Calculated properties

| Formula | Space group | Case | Method | Remark | Result |
|---|---|---|---|---|---|
| Cd$_{2}$Sn$_{3}$ZnO$_{6}$ | Cm, no. 8 | point defect Cd$_{Sn}^{0}$ (site 3 of 3), 24-atom cell, from the pure elements | MACE-MPA-0+D3(BJ) (machine-learned potential) | - | formation enthalpy 1.78 eV |
| La$_{2}$Rh$_{2}$Pd | P4/mbm, no. 127 | (1 0 1) surface plane, 12.0 Å film | DFT (r2SCAN) | doubtful: the cells may differ in a second way, such as a distortion that only some of them made, so their differences needn't come from the stated change | specific surface energy 0.96 J m⁻² |
| ScPt$_{5}$Si | P4/mmm, no. 123 | - | DFT (r2SCAN) | - | atomic volume 15.6 Å³/atom |
| RbTiSe$_{2}$ | C2/c, no. 15 | - | SevenNet-0 (machine-learned potential) | - | ΔE$_{f}$ -1.30 eV/atom |
| SrAu$_{2}$In | R$\bar{3}$m, no. 166 | point defect Pb$_{In}$, 1 in 8 | hybrid DFT (HSE06) | - | energy of substitution 0.56 eV |
| ScZn3GaO6 | R3m | neutral Ga-on-Zn antisite (site 3 of 3), 33-atom cell | hybrid DFT (HSE06) | doubtful: the k-mesh, or the interpolation on it, may be too coarse | calculated largest E$_{g}$ near the Fermi energy 2.598 eV |
| NbVO$_{5}$ | Pnma, no. 62 | point defect Ga$_{V}$, 1 in 4 | DFT-PBEsol | doubtful: the cell isn't fully relaxed | total spin magnetic moment of the cell 1.559 μB; largest atomic spin magnetic moment 0.230 μB |
| SrMnRhGe2 | I-4m2 | (100) surface, 8.2 Å film | DFT (r2SCAN) | doubtful: it includes the strain energy of another functional's geometry | specific surface energy 1.23 J m⁻² |